First-principles data

When Mg2Si2As3P (space group C2) is calculated with G0W0 with spin-orbit coupling, the calculated band gap is 2.09 eV.